DFT results

formula  space group  functional  formation energy [eV/atom]  observed
Cu2TeBr6  R-3  r2SCAN+rVV10  -0.4  -
PdSnAs  P21/c  r2SCAN  -0.3  -
NbCo4Ni  F-43m  r2SCAN  0.0  -
CoNi  R-3m  r2SCAN  0.0  -
CsRb2CdF6  P-1  r2SCAN  -2.5  -
Ca3Ag3SbP2  P-62m  r2SCAN  -0.8  -
Th3Si2  P4/mbm  r2SCAN  -0.7  formation enthalpy -279.6 kJ/mol, or -0.5796 eV/atom (298 K)
lead vanadate fluorapatite (Pb5V3O12F)  -  r2SCAN  -2.1  -
Ac2Fe3CoSi4  P-4m2  r2SCAN  -0.4  -
Ti3TeSe6  P-3m1  r2SCAN+rVV10  -1.1  -
C7H11N3O3  P-1  r2SCAN+rVV10  -0.4  -
Tl2AsF5  Cmcm  r2SCAN+rVV10  -2.1  -
Zr2TiPt  P4/mmm  r2SCAN  -0.6  -
C5H16CdCl2O9P2  P-1  r2SCAN+rVV10  -0.9  -
C12H20N4O2  P-1  r2SCAN+rVV10  -0.2  -
AlZr4S8  F-43m  r2SCAN  -1.7  -
Ag2Sn2Te3  P21/c  r2SCAN+rVV10  -0.1  -
TiRhAl  P63/mmc  r2SCAN  -0.8  -
Rb2PbCl2F4  I4/mmm  r2SCAN+rVV10  -2.3  -
RbTlCaCl4  I4mm  r2SCAN+rVV10  -2.2  -
BaCuF6  R-3m  r2SCAN  -2.4  -
ordered Hf1.5Zr0.5BiAs  P3m1  r2SCAN  -0.8  -
Y5In2Ge2  Cmce  r2SCAN  -0.8  -
Ag2ZrTe3  C2/m  r2SCAN+rVV10  -0.6  -
La2RuGa  P21/m  r2SCAN  -0.5  -
Ti12ZnAl3  P4/mmm  r2SCAN  -0.2  -
K7SrGd2B15O30  R32  r2SCAN  -2.7  -
LaRh6As4  P-6m2  r2SCAN  -0.8  -
SrCaCo  C2/m  r2SCAN+rVV10  0.2  -
Th3Pt  Cmcm  r2SCAN  -0.7  -
La2OBr3  C2/m  r2SCAN+rVV10  -2.7  -
Y2AlSe  Cmcm  r2SCAN  -1.3  -